Calculated properties

1. zinc-blende InSb in F-43m, interstitial Cl: r2SCAN+rVV10 Bader charge of the Cl atom (defect charge +1) -0.68 e
2. ferroelectric LiNbO3 in R3c, no. 161, Cl(i) center: DFT-r2SCAN (remark: the guest may have taken a host atom's site) Bader charge of the Cl atom (defect charge +3) 1.01 e, Bader charge of the Cl atom (defect charge +1) 0.21 e
3. ferroelectric LiTaO3, Cl(i) center: DFT-r2SCAN Bader charge of the Cl atom (defect charge +5) 1.64 e, Bader charge of the Cl atom (defect charge -1) -0.66 e
4. Dy2O3 in Ia-3, no. 206, Cl(i) center: DFT-r2SCAN Bader charge of the Cl atom (defect charge +1) 0.02 e
5. Cl-for-N substitution in a monoclinic ZrO2(010) stack with TiN(001) electrodes on both sides and 5.5 extra O per nm², interface 1, first electrode layer from the oxide, 5 titanium neighbours, N = 9.2×10¹³ cm⁻²: DFT-HSE06 (remark: one site in one model) Bader charge of the Cl atom -0.76 e
6. zinc-blende BP in F-43m, interstitial Cl: DFT-r2SCAN Bader charge of the Cl atom (defect charge +1) -0.93 e, Bader charge of the Cl atom (defect charge 0) -0.88 e
7. hexagonal CdSe, Cl(Se) center: r2SCAN+rVV10 Bader charge of the Cl atom (defect charge +1) -0.66 e
8. c-BAs, Cl(i) center: DFT-r2SCAN Bader charge of the Cl atom (defect charge +1) -0.80 e, Bader charge of the Cl atom (defect charge -1) -0.77 e
9. tetragonal PbTiO3, Cl(O) center, Wyckoff 1b site, 1-fold coordinated by Ti, mean neighbour distance 1.76 Å: DFT-r2SCAN Bader charge of the Cl atom (defect charge +1) -0.70 e
10. In4AsP3 in P-43m, no. 215, Cl(P) center, chemically ordered alloy: r2SCAN+rVV10 Bader charge of the Cl atom (defect charge +2) -0.69 e, Bader charge of the Cl atom (defect charge 0) -0.73 e
11. ScAl7N8 in Cm, no. 8, Cl(i) center, chemically ordered alloy: DFT-r2SCAN Bader charge of the Cl atom (defect charge +4) -0.93 e, Bader charge of the Cl atom (defect charge +1) -0.27 e, Bader charge of the Cl atom (defect charge 0) -0.79 e, Bader charge of the Cl atom (defect charge -1) -0.99 e
12. AlSb in F-43m, interstitial Cl: r2SCAN+rVV10 Bader charge of the Cl atom (defect charge +1) -0.83 e, Bader charge of the Cl atom (defect charge -1) -1.02 e
13. corundum (Al2O3), Cl(i) center: DFT-r2SCAN Bader charge of the Cl atom (defect charge +3) 0.89 e